When Zr3HfCN3 in P4/mmm is calculated with DFT (PBEsol), the density of states within about 0.2 eV of the Fermi energy is 0.282 states/eV per atom.

When T′-phase lanthanum cuprate is calculated with HSE06 hybrid DFT, the density of states within about 0.2 eV of the Fermi energy is 0.083 states/eV per atom.

We ran LDA (VWN) on Nb2Mn in P-3m1 and found that its density of states within about 0.2 eV of the Fermi energy is 0.768 states/eV per atom.

When HfNb2MoC4 in C2/m (-1.5% [001] uniaxial strain) is calculated with r2SCAN meta-GGA, the density of states within about 0.2 eV of the Fermi energy is 0.410 states/eV per atom, the E_strain is 3.394 meV atom⁻¹ and the uniaxial stress σ (positive in tension) is -6.450 GPa.

We ran SOGGA on Cu3SbS4 in P-43m (-2% isotropic strain within the (110) plane) and found that its density of states within about 0.2 eV of the Fermi energy is 0.210 states/eV per atom.

When Co3Ni in P-6m2 is calculated with TPSS, the density of states within about 0.2 eV of the Fermi energy is 0.892 states/eV per atom, the mean Fermi speed is 3.216 10⁵ m/s, the spin polarization around the Fermi energy is -68.50 % and the maximum atom-resolved spin moment is 1.747 μ_B.

We ran DFT-LDA on CuGe4Se3Te2 in I4mm and found that its density of states within about 0.2 eV of the Fermi energy is 0.430 states/eV per atom.

We ran r2SCAN-L on Cr3Si in Pm-3n and found that its density of states within about 0.2 eV of the Fermi energy is 0.694 states/eV per atom.

We ran r2SCAN meta-GGA on Y2Ag in P-62m and found that its density of states within about 0.2 eV of the Fermi energy is 0.663 states/eV per atom.

When Nb3Al (triniobium aluminide) in P4/mmm is calculated with r2SCAN meta-GGA, the density of states within about 0.2 eV of the Fermi energy is 0.614 states/eV per atom, the G_Hill is 60.11 GPa, the isotropic Young's modulus in the Voigt–Reuss–Hill (VRH) scheme is 160.8 GPa, the c11 is 235.6 GPa, the c12 is 143.0 GPa and the c13 is 116.7 GPa.

We ran r2SCAN meta-GGA on HfCrAu6 in P4/mmm (remark: not the ground state) and found that its density of states within about 0.2 eV of the Fermi energy is 0.547 states/eV per atom, its spin polarization around the Fermi energy is 0.97 % and its maximum atom-resolved spin moment is 4.066 μ_B.

We ran r2SCAN+rVV10 on PbHg2SSe2 in P3m1 and found that its density of states within about 0.2 eV of the Fermi energy is 0.149 states/eV per atom.

When AlBSb2 in R3m is calculated with optB86b-vdW, the density of states within about 0.2 eV of the Fermi energy is 0.065 states/eV per atom.

We ran PBEsol+SOC on Fe2Co2Si in R-3m and found that its density of states within about 0.2 eV of the Fermi energy is 0.702 states/eV per atom, its maximum atom-resolved spin moment is 2.276 μ_B and its magnitude of the largest atomic orbital magnetic moment is 0.047 μ_B.

When L12 titanium trialuminide (-3% [110] uniaxial strain) is calculated with GW (G₀W₀@PBE), the density of states within about 0.2 eV of the Fermi energy is 0.597 states/eV per atom and the mean Fermi speed is 5.246 10⁵ m/s.

When Pd7Cd in Fm-3m (+1.2% biaxial strain in the (110) plane) is calculated with DFT (PBEsol), the density of states within about 0.2 eV of the Fermi energy is 1.454 states/eV per atom, the E_strain is 3.626 meV atom⁻¹ and the mean in-plane stress σ∥ (positive = tensile) is 3.212 GPa.